Q: What does PBE0@PBE give for C substituting for N in Li4NF in I41/a (1 in 8) (remark: doubtful)?
A: The calculated maximum gap around the Fermi energy is 2.073 eV.

Task: estimate the optB88-vdW result for In4PAs3 in Cm.
Answer: average volume per atom 29.2 Å3/atom

Q: What does DFT (PBE) give for the neutral selenium vacancy (next to 2 Bi and 1 Sb) in a sheet of BiSbSe3 (20-atom simulation cell, with respect to the elemental phases)?
A: The defect formation enthalpy ΔH_f is 1.44 eV.

Q: What does DFT (PBEsol) give for the (100) surface of BaPtSi3 in I4mm (8.8 Å film)?
A: The surface formation energy is 0.99 J m-2.